amorphous InGaZnO4 (cooled at 3 K/ps), In atom (bonded to 5 O; 3.90 Å from the defect) at an O vacancy holding one H (charge +1; as H on metal; the missing O was bonded to 1 In, 1 Ga and 1 Zn; nearest metals In at 1.7 Å, Ga at 2.1 Å, Zn at 2.2 Å, Zn at 2.8 Å and Ga at 3.0 Å) | HSE06 on r2SCAN geometries (remark: such values missed their lab check, which had only other elements; a learned potential made the glass) | ¹¹⁵In NMR quadrupolar coupling parameter C_Q: 400 MHz
bare ruthenium(0001), bis(cyclopentadienyl)ruthenium adsorbed on a full inhibitor layer of acetic acid (bound by AcOH → C2H3O2* + ½ H2; 7.6 per nm²), slab cell with a surface area of 1.57 nm² | r2SCAN+rVV10 (remark: not checked against measurements) | molecular adsorption energy (negative if bound): -0.38 eV
clean m-HfO<sub>2</sub>(-111), etch step CCl4(g) → CCl3 (near the surface, with no covalent bond to it) + Cl (on 1 Hf), where the CCl3 is held as a cation (CCl4 breaking its C-Cl bond), A = 1.31 nm² per surface cell | RPBE//r2SCAN+rVV10 (remark: not checked against measurements; the saddle may be that of another motion) | activation barrier relative to the adsorbed state: 0.91 eV | E<sub>TS</sub> relative to the separated reactants: 1.29 eV | reverse barrier: -0.11 eV | effective barrier, defined as the largest rise from any state to a later state: 1.40 eV
decomposition of chemisorbed or physisorbed CH<sub>3</sub>NCH<sub>2</sub> to surface-bound CH<sub>2</sub>NCH<sub>2</sub> and H on Ni/Si-terminated NiSi(111) | harmonic transition-state theory on optB88-vdW//rev-vdW-DF2 (remark: the same calculation in rev-vdW-DF2 missed its lab check on barriers) | decadic logarithm of the forward rate coefficient in s⁻¹ at 200 °C: 2.7 | decadic logarithm of the forward rate coefficient in s⁻¹ at 300 °C: 4.5 | decadic logarithm of the forward rate coefficient in s⁻¹ at 400 °C: 5.7 | log₁₀(k_−1/s⁻¹), reverse step, per site with θ = 1 for each reacting adsorbate, T = 300 °C: 3.1 | log10 of the reactive uptake coefficient per gas-surface collision at T = 300 °C: 0.0
amorphous SiO2 with 4.1 OH per nm², diethylzinc adsorbed on a full inhibitor layer of (dimethylamino)trimethylsilane (bound by SiMe3(NMe2) + H* → SiC3H9* + C2H7N; 2.8 per nm²), less one molecule per cell,, 1.45 nm² cell | r2SCAN+rVV10 (remark: one patch of a glass that a learned potential made; the slab has a lower form) | shortest Zn–O distance between the molecule and the surface (Zn in the molecule, O in the surface): 2.57 Å | vertical distance of the precursor's Zn above the undisturbed layer's highest heavy atom: -0.1 Å | total Bader charge of the adsorbed molecule: 0.00 e
clean silicon (100) surface with p(2×2) dimer buckling, band of the antisymmetric Si-C stretch of CH3 bonded to Si (mixed with the rock of CH3 bonded to Si; one mode per cell) at the reacting site after the step SiMe3(NMe2) → SiMe3* + NMe2*, A<sub>cell</sub> = 1.2 nm² | r2SCAN+rVV10 (remark: the product may have lower forms) | harmonic normal-mode frequency: 684 1/cm | harmonic frequency with H replaced by D: 541 1/cm
Al(111) slab, initially bare, with I surface coverage of 7.3 atoms per square nanometre, A = 0.83 nm² per surface cell | r2SCAN+rVV10 (remark: a rebuilt layer, which a real surface needn't reach) | mean net atomic charge (Bader) before modification, surface Al that gains 1 added I neighbours: 0.01 e | avg. Bader partial charge, surface Al carrying 1 added I, after modification: 0.36 e | mean Al–Al back-bond length before modification, for back bonds that stay intact, surface Al bonded to 1 of the added I: 2.834 Å | average backbond length to Al after the modification for surface Al bound to 1 of the added I (intact backbonds only): 2.849 Å
Rh<sub>65</sub>N<sub>35</sub> (amorphous), static configuration from a melt quench | r2SCAN + Kubo-Greenwood on PBEsol geometries (remark: this method missed its lab check on glasses; some light atoms bonded to each other; partly a metal with trapped N2 molecules; not fully relaxed; a learned potential made the glass) | residual resistivity: 161 μΩ·cm
bare TiN (100) substrate, Cl atom (bonded to Si, and to Ti of the surface; one of 2 alike) of intact adsorbed SiH2Cl2, 0.86 nm⁻² coverage | RPBE ΔSCF on r2SCAN+rVV10 geometries (remark: not checked against measurements; at best metastable, as a reacted form is lower) | Cl 2p3/2 core-level shift (CLS) from Cl bound to Si in gas-phase SiH<sub>2</sub>Cl<sub>2</sub> after conversion to the vacuum scale by adding the adsorbate-free surface's work function: -3.93 eV
gaseous CaH, name: calcium monohydride | ωB97M-V//ωB97X-D3(BJ) (remark: not checked against measurements) | IP_vert: 5.57 eV | ionization energy (adiabatic): 5.54 eV | E(neutral) − E(anion) with both at the neutral equilibrium geometry: 0.79 eV | AEA: 0.84 eV | vertical detachment energy of the anion: 0.85 eV
pristine C54-TiSi<sub>2</sub>(001), reaction Hf(NMe2)4 → C8H23HfN4* + H* (by C-H scission; Hf(NMe2)4 = tetrakis(dimethylamido)hafnium) at a full inhibitor layer of trimethoxy(propyl)silane (bound by Si(nPr)(OMe)3 → SiC5H13O2* + CH3O*; 1.3 per nm²), A = 1.57 nm², P = 10 Pa | transition-state theory on r2SCAN+rVV10 (remark: not checked against measurements; an unconfirmed saddle; the slab has a lower form; with estimated vibrations) | Arrhenius parameter E<sub>a</sub> for the rate constant from the adsorbed state at 250 °C: 0.85 eV | log10(A / s⁻¹) for the reaction from the adsorbed state at 250 °C: 8.1 | log10 of the rate constant from the adsorbed state in s⁻¹ at 250 °C: -0.1 | lg(k<sub>rev</sub>/s⁻¹), T = 250 °C: 10.6 | log10 of the reaction probability at 250 °C: -12.7
O on Se's site beside a vacancy of Se in the same plane in free-standing monolayer 2H-MoSe2 | r2SCAN+rVV10 (remark: such values missed their lab check) | transition level ε(0/+1) measured from the VBM: -0.28 eV | transition level ε(0/+1) measured down from the CBM: 1.85 eV | defect level ε(+1/0) with respect to the vacuum level: -5.86 eV | transition level ε(−1/0) measured from the VBM: 1.30 eV | transition level ε(−1/0) measured down from the CBM: 0.27 eV | defect level ε(0/-1) with respect to the vacuum level: -4.28 eV
Be atom dissolved interstitially in amorphous Si<sub>3</sub>N<sub>4</sub>, charge state +2, E<sub>F</sub> at midgap, averaged over the lowest-energy site of each cell | HSE06 on r2SCAN geometries (remark: not checked against measurements; a learned potential made the glass; the guest binds to a flaw of the glass in some cells) | solution energy relative to a free beryllium atom: -4.26 eV
α-Al<sub>2</sub>O<sub>3</sub> [#167], interstitial ruthenium (Ru<sub>i</sub>), total spin moment of 1 μB in the +3 charge state and 0 μB in the +2 charge state, with a metastable structure in the +2 charge state | HISS (remark: such values missed their lab check) | vertical transition energy for radiative electron capture, initial charge state +3: 5.37 eV | vertical photoionization energy for electron emission from charge state +2: 7.67 eV | vertical emission energy for radiative hole capture at charge state +2: 1.78 eV | optical ionization energy (vertical) for hole detrapping from charge +3: 4.08 eV
Ir [#225], impurity-diffusion jump of one vanadium atom into a neighboring iridium vacancy, migration path of 2.72 Å, initial-to-final site vector (0, 0.5, 0.5) in crystal coordinates | r²SCAN (remark: not checked against measurements; not relaxed in its magnetic state) | migration energy E<sub>m</sub>: 2.01 eV
gaseous SnH3(OSiMe3), name: trihydrido(trimethylsiloxo)tin | ωB97X-D3(BJ) | Sn–H interatomic distance (central atom to ligand): 1.705 Å | internuclear separation R(Sn–O): 1.954 Å | smallest H–Sn–H bond angle: 112 ° | largest H–Sn–H bond angle: 113 ° | θ<sub>min</sub>(H–Sn–O): 105 ° | largest H–Sn–O bond angle: 108 °
4H-SiC [#186], native carbon interstitial (C<sub>i</sub>), 4H polytype, charge -1, spin 1/2, about Cs symmetry, nucleus: Si with 4 C at 1.78 to 1.90 Å, 1.78 Å from the atom with the most spin, the higher in isotropic coupling's size of 2 such | DD-PBE0 on HSE06 geometries | atomic spin population (Voronoi partitioning): 0.018 electrons
cubic BAs [F-43m], Al on B's site, neutral, 1e20 defects/cm³ | r2SCAN + T-matrix and Boltzmann transport (remark: this method missed its lab check) | LTC at room temperature with a 20 nm boundary MFP: 19.0 W/m·K | LTC at room temperature with a 100 nm boundary MFP: 53.3 W/m·K | LTC at room temperature with a 1000 nm boundary MFP: 115 W/m·K
a-C:H (36 at.% H, C<sub>96</sub>H<sub>54</sub>), one CO molecule, bottleneck of one supercell, 17-atom C ring, centered 1.63 Å from the nearest atom of the pristine host, shortest guest–host distance 2.03 Å for O···H | rev-vdW-DF2 on r2SCAN+rVV10 geometries (remark: not checked against measurements; the glass is a bond-switching model; for the intact gas, which may also react with the glass) | permeation barrier (highest point on the lowest-barrier path through the glass, relative to the free gas): 1.73 eV | overall diffusion barrier along the optimal minimum-energy path (MEP) through the glass, referenced to the lowest-energy site: 1.86 eV
decomposition of chemisorbed or physisorbed PH<sub>2</sub> to surface-bound PH and H on Al/Rh-terminated RhAl(110) | r2SCAN+rVV10//rev-vdW-DF2 (remark: the same calculation in rev-vdW-DF2 missed its lab check) | activation barrier relative to the adsorbed reactant: 0.47 eV
Li<sub>2</sub>MgIn [#225], r²SCAN geometry | HSE06 + Boltzmann transport with a constant relaxation time (remark: the same calculation in r2SCAN missed its lab check on Hall coefficients for a constant mean free path) | weak-field ordinary Hall coefficient at 295 K: 0.954 ×10⁻¹⁰ m³/C
gaseous Mg(OH), name: hydroxomagnesium | ωB97M-V//ωB97X-D3(BJ) | Mg 3s AO contribution to the excess-electron MO (optimized anion): 80 % | O 2p AO contribution to the excess-electron MO (optimized anion): 4 % | excess-electron orbital weight outside the occupied free-atom shells (relaxed anion): 13 % | rms radius of the anion orbital holding the extra electron after geometry relaxation: 2.4 Å
diamond-cubic Ge [Fd-3m], interstitial F | r2SCAN with HSE06 band edges (remark: an unsure finite-size correction; a charge may not be stable; a lower state may be missing; spin-orbit coupling matters here, and is left out; this method missed its lab check) | transition level ε(−1/+1) measured from the VBM: 0.01 eV | transition level ε(−1/+1) measured down from the CBM: 0.74 eV
regular O site near the interface between amorphous In<sub>3</sub>GaZn<sub>2</sub>O<sub>8</sub> and amorphous HfO<sub>2</sub> on top of it, 2.1 Å into the amorphous HfO2 from interface 2, total charge +1, reaction: O-H → H on another O, sought towards the channel's middle | HSE06 + transition-state theory with a kT/h prefactor (remark: one path at one site in one model; not checked against measurements) | log10 k<sub>r</sub> (s⁻¹, ZPE-corrected, T = 125 °C): 7.9 | log10 k<sub>r</sub> (s⁻¹, ZPE-corrected, T = 400 °C): 10.2